Crystal & System & Functional & Remark & Result \\
\hline
complex of Te_S and an adjacent in-plane V_S in a free-standing 2H-phase MoS2 monolayer & - & rev-vdW-DF2 & - & most stable charge with Fermi level in mid gap 0.00 e \\
gas-phase electron-impact dissociative ionization of SiF3(hmds) to SiF3⁺ + hmds, with 2 electrons outgoing & hmds: bis(trimethylsilyl)amido & PBE0-D3(BJ)//ωB97X-D3(BJ) & not checked against measurements & thermochemical threshold energy at 0 K 14.41 eV \\
LaF3 surface with (0001) orientation & ligand transfer F* + BCl3 → Cl* + BFCl2, which hands Cl to a top La atom (originally bonded to 9 F; already with 1 Cl in place of as many F), surface unit cell of 1.33 nm² & rev-vdW-DF2//r²SCAN+rVV10 & not checked against measurements & adsorption energy before reaction (negative if bound) -1.03 eV \\
Ge–Si bond cleavage in Ge(SiH3)2(OH)-SiH3 (SiGe cluster model) by OH⁻ and N(CH3)4⁺ in aqueous solution & 3 extra explicit H2O, [preassociated etchant] = 1 M, associative mechanism & r²SCAN-D4/SMD//B3LYP-D4 & this method missed its lab check & Gibbs energy of the reactant complex relative to the separated reactants (25 °C) 0.8 kJ/mol; Gibbs energy of the first transition state relative to the separated reactants (Ge-O forms and H transfer, 25 °C) 25.9 kJ/mol; Gibbs energy of the first intermediate relative to the separated reactants (adduct, 25 °C) 21.6 kJ/mol; Gibbs energy of the second intermediate relative to the separated reactants (with the bond broken and a new group on the center, 25 °C) 73.6 kJ/mol; Gibbs energy of the third transition state relative to the separated reactants (H transfer, 25 °C) 74.0 kJ/mol; Gibbs energy of the product complex relative to the separated reactants (25 °C) -1.7 kJ/mol \\
bare MgO(100) & one impact of a neutral 50 eV Ar atom, incident along the normal, aimed at a point 0.1 Å from the highest Mg atom, on a line that passes 0.10 Å from Mg at the top and 0.09 Å from O 2.1 Å below the top, slab at 0 K & r²SCAN molecular dynamics & not checked against measurements; one trajectory, not a mean & kinetic energy of the reflected Ar 3.07 eV; share of its energy that the reflected Ar keeps 6.1 %; exit angle of the reflected Ar (from the normal) 4 degrees; scattering angle of the reflected Ar (from its incident direction) 176 degrees \\
W thermal ALD on W(110) with W(CO)6 as the precursor and NH3 as the co-reactant & doses: 10 Pa for 2 s then 100 Pa for 10 s, with 5 s purges & a mean-field microkinetic model on r²SCAN+rVV10//rev-vdW-DF2 (worse than guessing on published processes) & this model missed its lab check; the model has no sink for the precursor's carbon, so any that stays limits growth; saturation is unsure, as dense layers rebuild the surface; no growth of W, with solid WC favoured; that may be false, as this functional puts deposition too far uphill & net W growth per cycle (100 °C) 0.00 atoms/nm²; net W growth per cycle (200 °C) 0.00 atoms/nm²; net W growth per cycle (300 °C) 0.00 atoms/nm²; net W growth per cycle (400 °C) 0.00 atoms/nm² \\
InGaZnO4 (amorphous, surface OH: 6.9 nm⁻²) & band of the O-H stretch of OH bonded to Ga (one mode per cell) at the reacting site after the step O-SiH2(NEt2)* + H2O → O-SiH2(OH)* + HNEt2 (earlier: SiH2(NEt2)2 binds at O-H and loses NEt2 as HNEt2), 1.2 nm² supercell & PBEsol & such values missed their lab check in r2SCAN+rVV10; one small patch, and a learned potential made the glass; the product may have lower forms & harmonic wavenumber 3704 cm-1 \\
amorphous phase of In-Ga-Zn-O with 3:1:1 cation stoichiometry & O atom (bonded to 4 In; 2.98 Å from the defect) at interstitial H (charge -1; as a hydroxyl; nearest metals Zn at 2.5 Å, In at 2.6 Å, In at 2.6 Å, Ga at 2.6 Å and In at 2.9 Å) & HSE06 on r²SCAN geometries & such values missed their lab check; a learned potential made the glass; metals trap two of the electrons, and in HSE06 such forms are almost never as stable as charge +1; includes a lasting rearrangement of the glass & quadrupole coupling C_Q of ¹⁷O 2.07 MHz \\
amorphous WO3 & reaction W-O + NH3 → W-NH2 + H-O of one molecule with one W-O bond, at one 1.94 Å bond picked for a low transition state, with the attacked W bonded to 5 O, and the leaving O to 2 W at an angle of 105° to the bond & rev-vdW-DF2 on r²SCAN+rVV10 geometries & barely checked against measurements; a learned potential made the glass; other bonds change too; its cells are open ones, with large voids; probably about 0.2 eV too low, to judge by coupled cluster on molecules; the search is unsure in glasses with a metal; counted from a lower form of the glass & transition-state energy (relative to the free gas and the empty glass) -0.59 eV \\
reaction Ni(CH2CHCH2)2* → Ni(CH2CHCH2)* + CH2CHCH2* on Ni-terminated δ-Ni2Si(100) (axes b < a < c) precovered with 13.4 Si per nm² & 1.05 nm² surface supercell & harmonic transition-state theory on RPBE//rev-vdW-DF2 & the surface itself rearranges; may be too fast, as any rise to the separated fragments isn't counted & log10 of the forward rate constant in s⁻¹ (200 °C) 6.4; log10 of the forward rate constant in s⁻¹ (300 °C) 7.5; log10 of the forward rate constant in s⁻¹ (400 °C) 8.3; log10 of the reaction probability per collision from the gas (300 °C) 0.0 \\
the gas-phase oxidative addition RhH(CO)3 + HBr → RhH2Br(CO)3 & - & PW6B95-D3(BJ)//ωB97X-D3(BJ) & the same calculation in ωB97M-V missed its lab check on activation energies & activation enthalpy at 298 K (from separated reactants, singlet path) 19.5 kJ/mol \\
gas-phase reaction CuCp(CNMe) → CuCp + CNMe & CNMe: methyl isocyanide & a collision-limit estimate on ωB97M(2)//PBE0-D3(BJ) & not checked against measurements & log10 of an upper bound on the high-pressure rate constant in s⁻¹ (200 °C) -9.2; log10 of an upper bound on the high-pressure rate constant in s⁻¹ (300 °C) -4.5; log10 of an upper bound on the high-pressure rate constant in s⁻¹ (400 °C) -1.2 \\
amorphous phase of In-Ga-Zn-O with 10:1:1 cation stoichiometry & O atom (bonded to 4 In; 3.96 Å from the defect) at an O vacancy holding one H (charge -1; as H on metal; the missing O was bonded to 4 In; nearest metals In at 2.0 Å, In at 2.0 Å, In at 2.5 Å, In at 2.5 Å and Zn at 3.4 Å) & LAK on r²SCAN geometries & such values missed their lab check; a learned potential made the glass; it may ionize in a larger cell; metals trap two of the electrons, and in HSE06 such forms are almost never as stable as charge +1 & quadrupole coupling C_Q of ¹⁷O -1.67 MHz \\
zinc-blende Si0.5Ge0.5 & B-vacancy pair (B_{Ge}–V_{Si}), ordered alloy, charge state -1, C_3v symmetry & PBEsol at r²SCAN's lattice & the ground state's spin is unsure; another spin is lower in r2SCAN & mean distance from B to 3 Si neighbours (for the defect's B, 64-site cell, one k-point) 2.028 Å \\
the gas-phase ion-pair formation e⁻ + LaCl2(NHtBu) → LaCl(NHtBu)⁺ + Cl⁻ + e⁻ & - & ωB97M-V//ωB97X-D3(BJ) & not checked against measurements & thermochemical threshold energy at 0 K 6.84 eV \\
one O atom interacting with a free-standing 1H-MoS2 monolayer containing one V_S on its top face & saddle-point configuration for penetration & r²SCAN+rVV10 & bonds of the sheet break open; the guest pulls one of the sheet's atoms from its place & deformation energy of the sheet 3.97 eV; net spin moment 2 μB \\
normal Si–N bond close to the interface of nitrided SiO2 on Si(110) & 0.2 Å into the amorphous SiO2 from interface 1, total charge 0, reaction: Si-N + H2 → Si-H + H-N & r²SCAN+rVV10 & one path at one site in one model; may include a change elsewhere in the stack; not checked against measurements & energy of the initial state relative to the neutral site alone and H2 in the gas 1.04 eV; energy of the transition state relative to the neutral site alone and H2 in the gas 2.07 eV; energy of the final state relative to the neutral site alone and H2 in the gas 0.26 eV \\
polar orthorhombic (Pca21) HfO2 with Gd on 6.25% of the cation sites and compensating vacancies on 1.56% of the O sites & Hf30Gd2O63 SQS (one configuration), (111) film strained biaxially by +1%, collective polarization reversal with role reversal of polar and spacer layers & HSE06 on r²SCAN+rVV10 geometries & another path to the same state is lower; 4f levels left out & computed band gap (at the transition state) 5.11 eV \\
B4 ZnO & N-Na pair (N_{O}–Na_{Zn}), net charge +2, spin quantum number 1, approx. C1 local symmetry & r²SCAN on HSE06 geometries & - & net spin on all the N atoms 1.13 electrons; net spin on all the Na atoms 0.01 electrons; net spin on all the O atoms 0.72 electrons; net spin on all the Zn atoms 0.14 electrons \\
gaseous Sc(NH2)(OiPr)2 & name: amidodiisopropoxoscandium & ωB97M-V//ωB97X-D3(BJ) & not checked against measurements & vertical ionization energy 8.86 eV; adiabatic ionization energy 8.16 eV; adiabatic electron affinity 0.15 eV; anion vertical detachment energy 0.35 eV \\
atomic I adsorbed on Si-terminated CoSi2(111) precovered with 5.4 Co per nm² & 1.12 nm² cell & RPBE//rev-vdW-DF2 & the same calculation in rev-vdW-DF2 missed its lab check on clean surfaces & adsorption energy (negative if bound) -2.53 eV; change in adsorption energy from the clean surface (positive if weaker) -0.57 eV \\
monoclinic ZrO2 & Ir on the Zr site (Ir_{Zr}), charge -2, spin 1/2, about C1 symmetry, nucleus: Ir with 4 O at 1.93 to 2.07 Å and 1 Zr at 2.83 Å, part of the defect and with the most spin & r²SCAN on HSE06 geometries & this charge is never the stable one & net spin on the atom (in its Voronoi cell) 0.804 electrons \\
reaction Al(CH3CH(CH2)CH3)Br* → AlBr* + CH3CH(CH2)CH3* on Al-terminated D023-ZrAl3(110) & - & harmonic transition-state theory on r²SCAN+rVV10//rev-vdW-DF2 & the same calculation in rev-vdW-DF2 missed its lab check on barriers & log10 of the forward rate constant in s⁻¹ (200 °C) 7.6; log10 of the forward rate constant in s⁻¹ (300 °C) 8.4; log10 of the forward rate constant in s⁻¹ (400 °C) 9.0; log10 of the backward rate constant in s⁻¹ (300 °C, per site at unit coverages) 11.7 \\
polar orthorhombic (Pca21) HfO2 with Ca on 6.25% of the cation sites and compensating vacancies on 3.12% of the O sites & (111) film at -2% biaxial strain, one quasi-random Hf30Ca2O62 cell, uniform polarization reversal through the tetragonal structure & PBEsol & not checked against measurements; the tetragonal structure is distorted & switching barrier 51.4 meV per formula unit; energy of the reversed state relative to the start, with the dopants left in place 44.9 meV per formula unit; spontaneous polarization (half the charge switched along c) 47.6 μC/cm² \\